Crystal  Space group  System  Functional  Result
tetragonal TiRb₂F₅  P4/mmm, #123  O(F) (2-fold site), 1 out of 20  r2SCAN  lattice parameter a 6.247 angstrom; lattice parameter c 3.936 angstrom; mean dopant-site bond length (CN = 2) 1.834 angstrom; lattice volume change on a per-atom basis -1.145 %
tetragonal Rh₈Ir  I4/mmm, #139  -  PET-OMAD-S (machine-learned potential)  G_Hill 186.7 GPa; E_VRH 459.6 GPa; elastic tensor component C11 552.0 GPa; elastic tensor component C12 124.3 GPa; elastic tensor component C13 179.9 GPa; elastic tensor component C33 489.3 GPa